AgMo2O13P3 [P2_1/c, #14] was studied in r²SCAN+U, where its net moment equals 0.00 μB/atom. Within r2SCAN, Sr2PtCuP2 [P-6m2] is found to have a wavelength (dip in reflectance) of 460 nm and a reflectance (dip in reflectance) of 29 %. SrPdO2 [Cmcm] was studied in r2SCAN, where its mean electron mass equals 1.20 m_e. K2As2P [Fmmm] was studied in r²SCAN+rVV10, where its energy of formation equals -0.52 eV/atom. AlKS4 [P-1, #2] was studied in r²SCAN+rVV10, where its calculated band gap equals 1.96 eV. Bi4TeY5 [I4/m, #87] was studied in r²SCAN+rVV10, where its energy of formation equals -1.25 eV/atom. Within r²SCAN+U, BaNbO6U [P-31c, #163] is found to have a nearest neighbours (Nb–O) of 2.00 Å, a nearest neighbours (U–O) of 2.15 Å and a nearest neighbours (Ba–O) of 2.73 Å. Within r²SCAN shifted to the HSE06 gap, AgCu2AsS4 [I-42m] is found to have a refractive index at long wavelengths of 3.12, an electronic permittivity of 9.73, a refractive index at 589 nm of 3.91, a birefringence at long wavelengths of 0.140, a birefringence at 589 nm of 0.346 and an onset of direct absorption at 1 per μm of 1.26 eV. LaNi4P12 [Im-3, #204] was studied in r2SCAN, where its permittivity at 633 nm (ε1) equals 1.8 and its permittivity at 633 nm (ε2) equals 21. F6FrHgNa [P312, #149] was studied in r2SCAN, where its mean electron mass equals 27.00 m_e. Within r²SCAN+U, NiCO3 [Pna21] is found to have a mean spins with what they induce (Ni) of 2 μB. Within r2SCAN, Ca2IrNPt [P4/mmm, #123] is found to have an electrons per atom (filled shells, Ir 5d) of 7.7, a band centre from the Fermi level (filled shells, Ir 5d) of -2.85 eV, an electrons per atom (filled shells, Pt 5d) of 9.5, a band centre from the Fermi level (filled shells, Pt 5d) of -1.94 eV, an electrons per atom (filled shells, N 2p) of 4.3 and a band centre from the Fermi level (filled shells, N 2p) of -5.28 eV. Within r2SCAN, AgMg2Zn3 [Fmmm, #69] is found to have an energy of formation of -0.11 eV/atom. BaCuO7P2 [P-1, #2] was studied in r²SCAN+U, where its quadrupole coupling size (Cu) equals 98.3 MHz and its highest NQR line (Cu) equals 49.2 MHz. The 193Ir Mössbauer spectrum of Ir3Mg2Sn [P-3m1, #164] was studied in r2SCAN, where its mean isomer shift against Ir metal equals -0.91 mm/s. Within r2SCAN, the 119Sn Mössbauer spectrum of BCo3Sn [Pm-3m, #221] is found to have an isomer shift against CaSnO3 or SnO2 (Sn) of 1.26 mm/s and a quadrupole splitting (Sn) of 0.00 mm/s.